Computed values

* dissociation of adsorbed AlFI<sub>2</sub> into AlFI* and I* on Al-terminated Al<sub>3</sub>Ti(110): harmonic transition-state theory on rev-vdW-DF2 (remark: this method missed its lab check on barriers) log10(k<sub>f</sub>/s⁻¹) at 200 °C 10.5, log10(k<sub>f</sub>/s⁻¹) at 300 °C 10.8, log10(k<sub>f</sub>/s⁻¹) at 400 °C 11.1, log10 of the reverse rate constant in s⁻¹ at 300 °C, per site at unit coverages 12.1, log10 γ at 300 °C, γ = reaction probability per gas-surface collision 0.0
* an adlayer of CH3 on Sc/Si-terminated ScSi(010) (axes c < a < b), 1.16 nm² cell: rev-vdW-DF2 (remark: not checked against measurements; the surface itself rearranges) ΔE<sub>ads</sub> per adsorbate (mean, 10.3 nm^-2, negative = exothermic) -1.66 eV, ΔE<sub>ads</sub> per adsorbate (mean, 11.2 nm^-2, negative = exothermic) -1.53 eV
* amorphous InGaZnO<sub>4</sub> quenched at 3 K/ps, O atom (bonded to 1 Ga and 3 Zn; 3.28 Å from the defect) at an O vacancy (charge +2; the missing O was bonded to 2 In, 1 Ga and 1 Zn; nearest metals In at 2.3 Å, Zn at 2.4 Å, In at 2.4 Å, Ga at 2.7 Å and Zn at 3.2 Å): HSE06 on r2SCAN geometries (remark: such values missed their lab check; a learned potential made the glass) oxygen-17 quadrupolar coupling C_Q 2.94 MHz
* interstitial O near the interface of amorphous HfO2 on amorphous InGaZn4O7, 1.9 Å into the amorphous HfO2 from interface 1, bonded to 2 Hf + 1 O at charge +2, bonded to 4 Hf at charge -2: HSE06 (remark: one site in one model) M<sub>tot</sub> (spin) for charge state 0 0.00 μ_B, d(O–O), shortest bond of the O atom, q = 0 1.451 Å, IAO charge of the O atom, charge state 0 -0.43 e
* CH<sub>3</sub>C(CH<sub>2</sub>)NH<sub>2</sub> bound to the (001) face of β-Mo<sub>2</sub>N terminated by both molybdenum and nitrogen: rev-vdW-DF2 (remark: this method missed its lab check on binding energies) adsorption free energy in the harmonic approximation at 200 °C and 10 Pa -0.83 eV, adsorption free energy in the harmonic approximation at 300 °C and 10 Pa -0.53 eV, adsorption free energy in the harmonic approximation at 400 °C and 10 Pa -0.24 eV
* the gas-phase reaction NbCl5(OMe2) → NbCl5 + Me2O: PBE0-D3(BJ) (remark: not checked against measurements) bond dissociation enthalpy, ΔH_298 66.0 kJ/mol, ΔS<sub>rxn</sub> at 298 K and 1 bar 155 J/(mol K)
* substrate-free alpha-Al<sub>2</sub>O<sub>3</sub> film (R-3c corundum) with (01-12) orientation and 8 layers of cations, planes indexed using lattice constants 4.8, 4.8, 13.0 Å, surface oxygen replaced by NH, 1 on each face of the 24 Å² cell: r2SCAN+rVV10 (remark: not checked against measurements) surface relaxation of the metal-layer spacing d_1,2 compared with the bulk crystal (first layer outermost, mean of both surfaces) -9.1 %, surface relaxation of the metal-layer spacing d_2,3 compared with the bulk crystal (first layer outermost, mean of both surfaces) 2.5 %, surface relaxation of the metal-layer spacing d_3,4 compared with the bulk crystal (first layer outermost, mean of both surfaces) -0.9 %, surface relaxation of the metal-layer spacing d_4,5 compared with the bulk crystal (first layer outermost, mean of both surfaces) 0.1 %
* gas-phase reaction RuCpH(CO)2 → RuCp(CO)2 + H: a collision-limit estimate on ωB97M(2)//PBE0-D3(BJ) (remark: not checked against measurements) common logarithm of an upper bound on the high-pressure-limit rate constant in s⁻¹ at 200 °C -18.5, common logarithm of an upper bound on the high-pressure-limit rate constant in s⁻¹ at 300 °C -12.3, common logarithm of an upper bound on the high-pressure-limit rate constant in s⁻¹ at 400 °C -8.0
* silicon substituting for hafnium near the interface of amorphous HfO<sub>2</sub> on amorphous InGaZnO<sub>4</sub>, distance to interface 2 = 2.5 Å, in a-HfO<sub>2</sub>, O coordination number 6: HSE06 (remark: one site in one model; shallow levels aren't counted; includes a wider rearrangement of the stack) lowest-formation-energy charge state with the Fermi level at the valence band edge of amorphous InGaZnO<sub>4</sub> 2 e, q(E<sub>F</sub> = E<sub>CBM</sub>), a-InGaZnO<sub>4</sub> 0.00 e
* dissociative (e,2e) ionization of gas-phase Re(OH) to Re⁺ and neutral OH: ωB97M-V//ωB97X-D3(BJ) (remark: not checked against measurements; unsure, as CCSD(T) disagrees; includes a large, rough spin-orbit shift) thermochemical reaction threshold ΔE(0 K) 11.50 eV
* Ni(Me-amd)2 adsorbed on Ni(111), Me-amd: N,N'-dimethylacetamidinate: RPBE//rev-vdW-DF2 (remark: the same calculation in rev-vdW-DF2 missed its lab check) E<sub>ad</sub> (negative = bound) 0.29 eV, ΔE<sub>form</sub> (ref. Ni(s), CH<sub>4</sub>(g), NH<sub>3</sub>(g), H<sub>2</sub>(g)) 12.38 eV
* interstitial Cu in densified vitreous SiO<sub>2</sub>, q = +2, E<sub>F</sub> = E<sub>g</sub>/2 above the VBM, average of the lowest-energy sites of all cells: r2SCAN (remark: not checked against measurements; the glass is a bond-switching model) formation energy in the Cu-rich limit (bulk Cu reference) 4.59 eV, solution energy referenced to the isolated Cu atom 0.70 eV
* alpha-quartz silicon(IV) oxide, B<sub>Si</sub>-Mg<sub>Si</sub> complex, charge 0, spin 1/2, about C1 symmetry, nucleus: Si with 4 O at 1.60 to 1.61 Å, 3.59 Å from the atom with the most spin: DD-PBE0 on HSE06 geometries (remark: the isotropic part lacks core polarization) isotropic HFCC of ²⁹Si 0.23 MHz, anisotropic ²⁹Si hyperfine constant b (A∥ = a + 2b) -0.30 MHz
* Pca2₁ HfO<sub>2</sub>, (011)-oriented film, ε = +3% (biaxial), monodomain, x1 along the long cell axis, x3 along P referenced to fluorite: LDA (remark: not checked against measurements) e33 piezoelectric coefficient -1.81 C/m2, e31 piezoelectric coefficient -2.98 C/m2, e32 piezoelectric coefficient -1.88 C/m2, e15 piezoelectric coefficient -0.56 C/m2, e24 piezoelectric coefficient 0.62 C/m2
* (2×1)-reconstructed Si(100) surface with each dimer atom capped by one H, C atom (in C5H13AlO; bonded to H, O and 2 C) of reacted AlMe2(OiPr) (inserted into a surface Si-Si bond), surface concentration Γ = 0.85 nm⁻²: r2SCAN ΔSCF on r2SCAN+rVV10 geometries (remark: its lab check passed, but had no case like this; other products may be lower; less sure, as electrons probably drifted into a level that the hole pulls down) BE(C 1s) relative to E<sub>vac</sub> of the surface prior to adsorption (single-line experimental calibration) 291.82 eV
* bare Ru(0001), reaction TiI4 → TiI3* + I*, 1.01 nm² cell: r2SCAN+rVV10 (remark: this method missed its lab check on barriers; a lower path may exist) ΔE<sub>TS</sub> (vs. separated reactants) -6.28 eV